First-principles data

rutile SnO2 [P42/mnm], -4.5% uniaxial strain along [110], other dimensions held by PBEsol => calculated smallest direct gap 1.332 eV [experiment: unstrained SnO2 (P42/mnm): band gap = 3.5 eV (approximate)]
BaAgBSe<sub>3</sub> [C2/m, No. 12], at 6 GPa by r2SCAN => volume 22.7 Å³/atom
YSeF [Pnma, No. 62] by PBEsol => mean electronic relative permittivity 5.276, long-wavelength refractive index (mean over directions) 2.297
V<sub>5</sub>Fe [Cmmm, No. 65] by HSE06 => volume 12.4 Å³/atom
AgCd2GaSe2S2 [Fmm2] by PBEsol => bulk modulus 60 GPa
ordered CdSe<sub>0.2</sub>Te<sub>0.8</sub> [R3m, No. 160], -3% isotropic strain within the (0001) plane by r2SCAN+D3(BJ)-ATM => volume 32.3 Å³/atom
Cs<sub>2</sub>K<sub>2</sub>Mg<sub>4</sub>SbAs<sub>3</sub> [I4mm, No. 107] by PET-OMat-S (machine-learned potential) => lowest optical phonon at the zone centre (negative if imaginary) 48.49 cm⁻¹
BaMg<sub>5</sub>P<sub>4</sub> [P-3m1, No. 164] by SevenNet-0+D3(BJ) (machine-learned potential) (remark: without LO-TO splitting) => highest zone-center phonon 299 cm-1
Ca<sub>3</sub>In<sub>2</sub>As<sub>4</sub> [C2/m, No. 12] by HSE06 => calculated band gap 1.03 eV
hexagonal WC [P-6m2], +0.8% uniaxial strain along [0001] by HSE06 => density of states within about 0.2 eV of the Fermi level 0.083 states/eV per atom, energy relative to the unstrained cell 2.012 meV/atom, uniaxial stress, positive in tension 7.847 GPa
V<sub>2</sub>Au [C2/m, No. 12] by HSE06 => bulk modulus 181 GPa
Rb<sub>2</sub>AgSb [Cmcm, No. 63] by r2SCAN (remark: doubtful) => hole mass (harmonic mean over directions) 2.315 m_e